Simulation summary

Calculations on a (112) slab of La16Pd15SnSb32 (I-42m, No. 121) with r²SCAN+rVV10 yield a specific surface energy of 0.94 J/m2.
With r²SCAN+rVV10, we obtain for Rb4SrI6 (R-3c, No. 167) an elastic shear modulus of 7 GPa and a Young's modulus of elasticity of 17 GPa.